With SevenNet-l3i5 (machine-learned potential), we obtain for KBiF₆ (potassium hexafluorobismuthate) in R-3 a bulk elastic modulus of 14 GPa.
Calculations on bromoform (CHBr3) in P63 (at 2 GPa) with r2SCAN+D3(BJ) yield a volume of 20.8 Å^3/atom.
Calculations on ordered Al<sub>0.5</sub>Ga<sub>0.5</sub> in R-3m (-0.5% biaxial strain in the (0001) plane) with PBEsol yield an electronic density of states near the Fermi level (within about 0.2 eV) of 0.399 states/eV per atom and a mean Fermi speed of 14.07 10⁵ m/s.
Measurements on V3Sn (Pm-3n) find a formation enthalpy of -66.9 kJ/mol (cubic, 298 K). With r²SCAN, we obtain for A15 V<sub>3</sub>Sn a ΔH<sub>f</sub> of -0.11 eV atom⁻¹.